Simulation summary

The reaction HfI4 → HfI3* + I* at a full inhibitor layer of trimethoxy(propyl)silane (bound by Si(nPr)(OMe)3 → SiC5H13O2* + CH2O* + ½ H2; 2.0 per nm²) on bare W(110) (1.48 nm² cell, gas at 10 Pa) was studied in transition-state theory on r2SCAN+rVV10 (remark: not checked against measurements; from a constrained structure, not a true saddle; the inhibitors move aside, over an unknown barrier; with estimated vibrations), where its Arrhenius E_a of the reaction from the adsorbed state at 250 °C equals 0.13 eV, its log10 A (s⁻¹), reaction from the adsorbed state, 250 °C equals 12.1, its log10 of the surface reaction rate constant relative to the adsorbed state, k in s⁻¹, T = 250 °C equals 10.9, its log10 of the rate constant of the reverse reaction in s⁻¹ at 250 °C equals 5.8 and its log₁₀ of the forward reaction rate per surface site (s⁻¹) at 250 °C, back reaction ignored equals 2.9.

The reaction Ru(EtCp)2 → C14H17Ru* + H* (by C-H scission; Ru(EtCp)2 = bis(ethylcyclopentadienyl)ruthenium) at a full inhibitor layer of 2,2,6,6-tetramethyl-3,5-heptanedione (enol) (bound by Hthd → C11H19O2* + ½ H2; 1.3 per nm²), less one molecule per cell, on clean copper (111) surface (supercell area 1.48 nm², p_gas = 10 Pa) was studied in transition-state theory on r2SCAN+rVV10 (remark: not checked against measurements; an unconfirmed saddle; the inhibitors move aside, over an unknown barrier; with estimated vibrations), where its Arrhenius E_a of the reaction from the adsorbed state at 250 °C equals 1.29 eV, its log10 A (s⁻¹), reaction from the adsorbed state, 250 °C equals 13.9, its log10 of the surface reaction rate constant relative to the adsorbed state, k in s⁻¹, T = 250 °C equals 1.5 and its log10 of the reactive uptake coefficient at 250 °C equals -6.5.

Within transition-state theory on ωB97M-V//r2SCAN+rVV10, the reaction Ru(tmm)(CO)3 → Ru(tmm)(CO)2* + CO (Ru(tmm)(CO)3 = tricarbonyl(trimethylenemethane)ruthenium) at a full inhibitor layer of butylamine (bound by BuNH2 → C4H11N*; 1.7 per nm²), less one molecule per cell, on amorphous Si3N4 with 4.3 NH2 and 4.3 NH per nm² (1.16 nm² cell, gas at 10 Pa) (remark: not checked against measurements; a lower path may exist; an unconfirmed saddle; its edge-sharing tetrahedra may be unusually reactive; one patch of a glass that a learned potential made; other bonds change too; the slab has a lower form; the top may be a constrained point on the way into the layer; with estimated vibrations) is found to have an Arrhenius E_a of the reaction from the adsorbed state at 250 °C of 1.55 eV, a log10 of the surface reaction rate constant relative to the adsorbed state, k in s⁻¹, T = 250 °C of -1.6, a log10 of the rate constant of the reverse reaction in s⁻¹ at 250 °C of 2.4 and a log10 of the reactive uptake coefficient at 250 °C of -12.4.

Within transition-state theory on ωB97M-V//r2SCAN+rVV10, the reaction O-H* + Si2H6 → O-SiH2(SiH3)* + H2 on methylated amorphous SiO₂ with 2.8 Si-CH₃/nm² and 1.4 OH/nm² (model of SiOCH) (supercell area 1.45 nm², p_gas = 10 Pa) (remark: r2SCAN+rVV10 missed its lab check on sticking probabilities; one patch of a glass that a learned potential made; the slab may have a lower form) is found to have an Arrhenius E_a of the reaction from the adsorbed state at 250 °C of 1.63 eV, a log10 of the surface reaction rate constant relative to the adsorbed state, k in s⁻¹, T = 250 °C of -4.3, a log10 of the rate constant of the reverse reaction in s⁻¹ at 250 °C of -12.5 and a log10 of the reactive uptake coefficient at 250 °C of -16.1.

The reaction Ru(EtCp)* + H2 → RuH(EtCp)* + H* (with that H on an atom that held the fragment) on amorphous TiO2 with 4.1 OH per nm², carrying the product of O-H* + Ru(EtCp)2 → O-Ru(EtCp)* + EtCpH (1.46 nm² cell, gas at 10 Pa) was studied in transition-state theory on optB88-vdW//r2SCAN+rVV10 (remark: not checked against measurements; includes a rearrangement of the surface; one patch of a glass that a learned potential made; the adsorbed molecule has a nearly broken bond), where its Arrhenius E_a of the reaction from the adsorbed state at 250 °C equals 0.60 eV, its log10 of the surface reaction rate constant relative to the adsorbed state, k in s⁻¹, T = 250 °C equals 7.2 and its log₁₀ of the forward reaction rate per surface site (s⁻¹) at 250 °C, back reaction ignored equals -1.5.

Within transition-state theory on optB88-vdW//r2SCAN+rVV10, the reaction [C6H6N]* + Ru(PhEt)(Et-chd) → [C6H6N]Ru(PhEt)* + Et-chd (Ru(PhEt)(Et-chd) = (1-ethyl-1,4-cyclohexadiene)(ethylbenzene)ruthenium) at a full inhibitor layer of aniline (bound by aniline → C6H6N* + ½ H2; 1.9 per nm²) on clean ruthenium (0001) surface (supercell area 1.57 nm², p_gas = 10 Pa) (remark: not checked against measurements; from a constrained structure, not a true saddle; the true top may be higher; with estimated vibrations) is found to have an Arrhenius E_a of the reaction from the adsorbed state at 250 °C of 1.44 eV, a log10 of the surface reaction rate constant relative to the adsorbed state, k in s⁻¹, T = 250 °C of 1.2 and a log10 of the reactive uptake coefficient at 250 °C of -6.9.

Within transition-state theory on rev-vdW-DF2//r2SCAN+rVV10, the reaction [C2H3O2]* + Hf(MeCp)2Me(OMe) → Me* + [C2H3O2]Hf(MeCp)2(OMe)* (Hf(MeCp)2Me(OMe) = methoxo(methyl)bis(methylcyclopentadienyl)hafnium) at a full inhibitor layer of acetic acid (bound by AcOH + OH* → C2H3O2* + H2O; 6.7 per nm²) on a-HfO₂ with a surface OH coverage of 6.7 per nm² (supercell area 1.19 nm², p_gas = 10 Pa) (remark: not checked against measurements; one patch of a glass that a learned potential made; other bonds change too; with estimated vibrations) is found to have an Arrhenius E_a of the reaction from the adsorbed state at 250 °C of 2.00 eV, a log10 of the surface reaction rate constant relative to the adsorbed state, k in s⁻¹, T = 250 °C of -8.4, a log10 of the rate constant of the reverse reaction in s⁻¹ at 250 °C of 10.9 and a log₁₀ of the forward reaction rate per surface site (s⁻¹) at 250 °C, back reaction ignored of -16.7.

Within transition-state theory on rev-vdW-DF2//r2SCAN+rVV10, the reaction TiCl4 → TiCl3* + Cl* at a full inhibitor layer of butanethiol (bound by BuSH → C4H9S* + ½ H2; 5.6 per nm²) on TiN (100), bare (supercell area 1.78 nm², p_gas = 10 Pa) (remark: not checked against measurements; from a constrained structure, not a true saddle; the inhibitors move aside, over an unknown barrier; the reference layer relaxed to a lower form; the top may be a constrained point on the way into the layer; with estimated vibrations) is found to have an Arrhenius E_a of the reaction from the adsorbed state at 250 °C of 2.85 eV, a log10 of the surface reaction rate constant relative to the adsorbed state, k in s⁻¹, T = 250 °C of -15.4 and a log₁₀ of the forward reaction rate per surface site (s⁻¹) at 250 °C, back reaction ignored of -25.3.

The reaction MoO2Cl2 → MoO2Cl* + Cl* at a full inhibitor layer of bis(dimethylamino)dimethylsilane (bound by SiMe2(NMe2)2 → SiC6H17N2* + ½ H2; 2.0 per nm²) on clean molybdenum (110) surface (supercell area 1.54 nm², p_gas = 10 Pa) was studied in transition-state theory on r2SCAN+rVV10 (remark: not checked against measurements; from a constrained structure, not a true saddle; the adsorbed precursor is ionized, so this holds only at about one per cell; the inhibitors move aside, over an unknown barrier; the top may be a constrained point on the way into the layer; with estimated vibrations), where its Arrhenius E_a of the reaction from the adsorbed state at 400 °C equals 0.10 eV, its log10 A (s⁻¹), reaction from the adsorbed state, 400 °C equals 11.8 and its log10 of the surface reaction rate constant relative to the adsorbed state, k in s⁻¹, T = 400 °C equals 11.1.

Within transition-state theory on r2SCAN+rVV10, the reaction [C8H17S]* + MoO2Cl2 → Cl* + [C8H17S]MoO2Cl at a full inhibitor layer of 1-octanethiol (bound by OctSH + OH* → C8H17S* + H2O; 4.5 per nm²), less one molecule per cell, on a-Al₂O₃ with a surface OH coverage of 7.2 per nm² (supercell area 1.11 nm², p_gas = 10 Pa) (remark: not checked against measurements; from a constrained structure, not a true saddle; one patch of a glass that a learned potential made; the slab has a lower form; the true top may be higher; with estimated vibrations) is found to have an Arrhenius E_a of the reaction from the adsorbed state at 400 °C of 0.50 eV, a log10 A (s⁻¹), reaction from the adsorbed state, 400 °C of 13.2, a log10 of the surface reaction rate constant relative to the adsorbed state, k in s⁻¹, T = 400 °C of 9.5, a log10 of the rate constant of the reverse reaction in s⁻¹ at 400 °C of 9.9 and a log10 of the reactive uptake coefficient at 400 °C of -1.7.

The reaction O-H* + MoO2Cl2 → O-MoO2Cl* + HCl at a full inhibitor layer of (dimethylamino)trimethylsilane (bound by SiMe3(NMe2) + H* → SiC3H9* + C2H7N; 3.9 per nm²) on a-Ta₂O₅ with a surface OH coverage of 4.7 per nm² (supercell area 1.27 nm², p_gas = 10 Pa) was studied in transition-state theory on ωB97M-V//r2SCAN+rVV10 (remark: not checked against measurements; from a constrained structure, not a true saddle; one patch of a glass that a learned potential made; the constraint may raise the top; the slab has a lower form; the true top may be higher; with estimated vibrations), where its Arrhenius E_a of the reaction from the adsorbed state at 400 °C equals 2.27 eV, its log10 of the surface reaction rate constant relative to the adsorbed state, k in s⁻¹, T = 400 °C equals -6.2 and its log10 of the reactive uptake coefficient at 400 °C equals -20.4.

Within transition-state theory on ωB97M-V//r2SCAN+rVV10, the reaction Mo(CO)6 → Mo(CO)5* + CO on Si(100)-(2×1) with two H per dimer, one on each dimer atom (supercell area 1.18 nm², p_gas = 10 Pa) (remark: r2SCAN+rVV10 missed its lab check on sticking probabilities) is found to have an Arrhenius E_a of the reaction from the adsorbed state at 250 °C of 1.37 eV, a log10 of the surface reaction rate constant relative to the adsorbed state, k in s⁻¹, T = 250 °C of 0.4, a log10 of the rate constant of the reverse reaction in s⁻¹ at 250 °C of 3.3 and a log10 of the reactive uptake coefficient at 250 °C of -12.4.

The reaction O-H* + MoOCl4 → O-MoOCl3* + HCl on NH₂/OH/NH-terminated amorphous Si₂N₂O (1.7, 3.4 and 3.4 groups/nm², respectively) (supercell area 1.18 nm², p_gas = 10 Pa) was studied in transition-state theory on rev-vdW-DF2//r2SCAN+rVV10 (remark: this method missed its lab check on sticking probabilities; its edge-sharing tetrahedra may be unusually reactive; one patch of a glass that a learned potential made; the slab has a lower form), where its Arrhenius E_a of the reaction from the adsorbed state at 250 °C equals 0.28 eV, its log10 of the surface reaction rate constant relative to the adsorbed state, k in s⁻¹, T = 250 °C equals 8.9 and its log10 of the reactive uptake coefficient at 250 °C equals -0.3.